Simulation summary

N12 predicts that the Pd-In compound Pd2In3 (P-3m1) has a density of states within about 0.2 eV of the Fermi level of 0.305 states/eV per atom. GGA-PBEsol gives B2 FeSi (+2% biaxial strain parallel to (001)) a density of states within about 0.2 eV of the Fermi level of 0.385 states/eV per atom, an energy relative to the unstrained cell of 13.30 meV/atom and a mean in-plane stress, positive in tension of 10.06 GPa. GGA-PBEsol predicts that Ta2NbSi2C5 (P3m1) has a density of states within about 0.2 eV of the Fermi level of 0.420 states/eV per atom. r2SCAN+rVV10+SOC predicts that BaMgAg2 (R-3m) has a density of states within about 0.2 eV of the Fermi level of 0.517 states/eV per atom and a mean Fermi velocity of 6.163 10⁵ m/s. LDA predicts that Si5CGe4 (I-4m2) has a density of states within about 0.2 eV of the Fermi level of 0.066 states/eV per atom. r²SCAN gives Ga2Te3 (gallium telluride) (R-3m) a density of states within about 0.2 eV of the Fermi level of 0.335 states/eV per atom. HSE12 predicts that the Pt-Co-Al compound Pt2CoAl (P4/mmm) has a density of states within about 0.2 eV of the Fermi level of 0.277 states/eV per atom, a spin polarisation near the Fermi level of -43.26 %, a shear modulus (Hill average) of 93.52 GPa, a Young's modulus (Hill average) of 243.5 GPa, an elastic constant C11 of 348.8 GPa and an elastic constant C12 of 98.46 GPa. HSEsol predicts that W2MoSi (tungsten molybdenum silicide) (Ama2) (at the lattice parameters of V2MoSi) has a density of states within about 0.2 eV of the Fermi level of 0.268 states/eV per atom.